DFT results

We ran r²SCAN on K$_2$HfTeO$_6$ (space group Fm-3m) and found that its mean Bader charge (K) is 0.83 e, its mean Bader charge (Hf) is 2.75 e, its mean Bader charge (Te) is 3.52 e and its mean Bader charge (O) is -1.32 e.

When Co2IrBr8 (space group P-1) is calculated with r2SCAN+U+rVV10, the formation energy is -0.49 eV/atom.

We ran r²SCAN on Sc2Ni2Si (space group Immm) and found that its electrons per atom (filled shells, Sc 3d) is 1.9, its band centre from the Fermi level (filled shells, Sc 3d) is -2.21 eV, its electrons per atom (filled shells, Ni 3d) is 8.9, its band centre from the Fermi level (filled shells, Ni 3d) is -2.37 eV, its electrons per atom (filled shells, Si 3p) is 3.4 and its band centre from the Fermi level (filled shells, Si 3p) is -3.53 eV.

We ran r²SCAN on YCuAuIn (space group F-43m) and found that its bulk modulus is 99 GPa.

We ran r²SCAN on Rh$_2$Pd$_3$Pt$_3$ (space group Immm) and found that its formation energy is -0.01 eV/atom.

We ran r2SCAN+rVV10 on C$_{13}$H$_9$N$_3$O$_5$ (space group P2$_1$) and found that its hole mass (at 2° from the normal to the bc plane) is 8.9 m_e and its hole mass (at 2° from c) is 32 m_e.

When CsAuBrCl$_2$ (space group I4/mmm) is calculated with r2SCAN+rVV10, the electrons per atom (filled shells, Cs 5p) is 6.0, the band centre from the valence band top (filled shells, Cs 5p) is -7.27 eV, the electrons per atom (filled shells, Au 5d) is 9.3, the band centre from the valence band top (filled shells, Au 5d) is -3.32 eV, the electrons per atom (filled shells, Br 4p) is 5.5 and the band centre from the valence band top (filled shells, Br 4p) is -2.15 eV.

We ran r2SCAN+U+rVV10 on K$_2$LiCu$_2$Cl$_6$ (space group C2/m) and found that its spin polarisation of current is -100 %.

When TlYZnS$_3$ (space group Cmcm) is calculated with r²SCAN, the volume is 24.8 Å³/atom.

When Cs$_4$CuAuP$_2$ (space group C2/m) is calculated with HSE, the computed band gap is 1.41 eV.

When Bi$_5$O$_2$S$_5$ (space group C2/m) is calculated with r²SCAN, the bulk modulus is 45 GPa.

We ran r2SCAN+U+rVV10 on CuIBr (space group P2$_1$/c) and found that its reflectance (450 nm) is 28 %, its reflectance (550 nm) is 32 %, its reflectance (633 nm) is 33 % and its reflectance (650 nm) is 33 %.

When Zr$_2$Cu$_2$Ga (space group P4/mbm) is calculated with r²SCAN, the interband ε2 (0.5 eV) is 74, the interband ε2 (0.75 eV) is 51, the interband ε2 (1 eV) is 35, the interband ε2 (1.25 eV) is 30, the interband ε2 (1.5 eV) is 25 and the interband ε2 (2 eV) is 23.

When ordered Rb$_{0.25}$K$_{0.75}$F (space group Cmmm) is calculated with r²SCAN, the hole mass (along c) is 4.4 m_e, the hole mass (along a) is 5.0 m_e and the hole mass (along b) is 12 m_e.

We ran r2SCAN+U on NaVF3 (space group Pnma) and found that its mean spins with what they induce (V) is 3 μB.

We ran r2SCAN+rVV10 on CaCu (space group P6$_3$/mmc) and found that its width of hyperbolic range is 0.00 eV and its mean interband ε2 from 800 to 2500 nm is 24.